compound & functional & remark & result \\
\hline
substitutional N on the O site in amorphous In-Zn-O (In:Zn = 2:1) & HSE06 & a learned potential made the glass; not checked against measurements, and a related check on crystals missed & standard deviation over sites of the Fermi level at which charge states +1 and -1 have equal formation energy 0.26 eV; site-to-site standard deviation of the charge transition level ε(+1/-1) relative to the VBM 0.24 eV \\
oxygen vacancy in amorphous InGaZnO4 (cooling rate 3 K/ps) & r2SCAN & a learned potential made the glass; not checked against measurements; the RPA puts such levels lower in energy; leaves out sites that trap nothing; some of its traps are shallow in r2SCAN, and may ionise in a larger cell & standard deviation over sites of the Fermi level at which charge states +2 and 0 have equal formation energy 0.42 eV; σ of ε(+2/0) over sites, after any downhill hop at each charge 0.33 eV; σ[ε(+2/0)] over sites, both charges kept on one site 0.37 eV \\
F on O's site in amorphous In-Ga-Zn oxide (In:Ga:Zn = 2:1:1) & r2SCAN & a learned potential made the glass; not checked against measurements; some sites trap no further electrons; some of its traps are shallow in r2SCAN, and may ionise in a larger cell & standard deviation over sites of the Fermi level at which charge states +1 and -1 have equal formation energy 0.36 eV \\
substitutional N on the O site in amorphous In-Zn-O (In:Zn = 1:5) & DD-PBE0 & a learned potential made the glass; not checked against measurements, and a related check on crystals missed & standard deviation over sites of the Fermi level at which charge states +1 and -1 have equal formation energy 0.20 eV; site-to-site standard deviation of the charge transition level ε(+1/-1) relative to the VBM 0.22 eV \\
one H sitting in an O vacancy of amorphous In-Ga oxide having In:Ga = 2:1 & HISS & a learned potential made the glass; not checked against measurements; leaves out sites that trap nothing; some of its traps are shallow in r2SCAN, and may ionise in a larger cell & standard deviation over sites of the Fermi level at which charge states +1 and -1 have equal formation energy 0.30 eV; σ of ε(+1/-1) over sites, after any downhill hop at each charge 0.30 eV \\
an O vacancy holding two H in amorphous In-Zn oxide (In:Zn = 1:1) & HSE06 & a learned potential made the glass; not checked against measurements; the RPA puts such levels lower in energy & standard deviation over sites of the Fermi level at which charge states +2 and 0 have equal formation energy 0.26 eV; σ of ε(+2/0) over sites, after any downhill hop at each charge 0.34 eV \\